Simulation summary

Within r²SCAN, monoclinic BaAlF₅ (space group C2/c) is found to have a calculated bandgap of 7.65 eV.
tetragonal CsRbUO₄ (space group I4mm) was studied in HSE06, where its calculated bandgap equals 3.72 eV.
monoclinic K₂Sb₄O₁₁ (space group C2/m) was studied in HSE06, where its calculated bandgap equals 3.88 eV.
monoclinic DyCu(TeO₃)₂Cl (space group P2₁/c) was studied in r²SCAN (remark: 4f levels left out), where its calculated bandgap equals 1.92 eV.
monoclinic AsI (space group C2/m) was studied in r2SCAN+rVV10, where its calculated bandgap equals 0.98 eV.
monoclinic Sr₂Mn₃(HPO₄)₂(PO₄)₂ (space group P2₁/c) was studied in HSE06, where its calculated bandgap equals 5.24 eV.
triclinic C₂₄H₃₄N₂O₁₂ (space group P1̄) was studied in HSE06, where its calculated bandgap equals 3.06 eV.
Within r²SCAN, tetragonal SrY₂Sn₂ (space group P4/mbm) is found to have a calculated bandgap of 0.00 eV.
Within HSE06, tetragonal SrSn₃Te₄ (space group P4/mmm) is found to have a calculated bandgap of 0.53 eV.
AgCuAl2Te4 (space group I-4) was studied in HSE06, where its calculated bandgap equals 2.13 eV.
Within HSE06, monoclinic Zr₂Co₂Ge₂C (space group C2/m) is found to have a calculated bandgap of 0.00 eV.
monoclinic Ag₂HfAs₂O₆ (space group C2/m) was studied in r²SCAN, where its calculated bandgap equals 2.28 eV.
Within HSE06, trigonal RbTlPaCl₆ (space group P3̄1c) is found to have a calculated bandgap of 3.34 eV.
Within r²SCAN, hexagonal NaMo₃S₃ (space group P6₃/m) is found to have a calculated bandgap of 0.00 eV.
monoclinic K₄NpPu₃O₁₂ (space group C2/m) was studied in HSE06, where its calculated bandgap equals 1.95 eV.
Within HSE06, monoclinic Cs₂PbSn₂Se₄ (space group C2/m) is found to have a calculated bandgap of 1.19 eV.
Within r2SCAN+rVV10, monoclinic K₂PuSbS₄ (space group P2/m) is found to have a calculated bandgap of 0.83 eV.
Ba3CaSe4 (space group Cmmm) was studied in HSE06, where its calculated bandgap equals 2.73 eV.
Within r2SCAN+rVV10, orthorhombic Rb₃SbS₄ (space group Pnma) is found to have a calculated bandgap of 2.56 eV.
Within HSE06, triclinic (H₃O)Br·2H₂O (space group P1) is found to have a calculated bandgap of 5.34 eV.
Within r2SCAN+rVV10, hexagonal Pb(SeH)I (space group P6₃mc) is found to have a calculated bandgap of 1.98 eV.
Within r²SCAN, tetragonal Sr₂Pt₃Ga₄Sn (space group P4̄m2) is found to have a calculated bandgap of 0.00 eV.
orthorhombic C₆H₃Br₃O₂ (space group P2₁2₁2₁) was studied in HSE06, where its calculated bandgap equals 4.20 eV.
C12H12N2O2 (space group C2/c) was studied in r2SCAN+rVV10, where its calculated bandgap equals 2.84 eV.
fresnoite (Ba₂TiSi₂O₈) was studied in HSE06, where its calculated bandgap equals 5.85 eV.
Within r2SCAN+rVV10, monoclinic RbSrNbS₄ (space group P2₁/m) is found to have a calculated bandgap of 2.44 eV.
orthorhombic SrCa(CO₃)₂ (space group Pmc2₁) was studied in HSE06, where its calculated bandgap equals 6.79 eV.
Within HSE06, triclinic C₁₃H₁₁ClO₃S (space group P1̄) is found to have a calculated bandgap of 4.48 eV.
rhombohedral NaPaS₃ (space group R3̄) was studied in HSE06, where its calculated bandgap equals 3.17 eV.
Within HSE06, orthorhombic ClF₃ (space group Pnma) is found to have a calculated bandgap of 4.88 eV.
tetragonal ZrMnAs₂ (space group P4/nmm) was studied in HSE06, where its calculated bandgap equals 0.00 eV.
monoclinic Ag₁₃In₅ (space group Pm) was studied in r²SCAN, where its calculated bandgap equals 0.00 eV.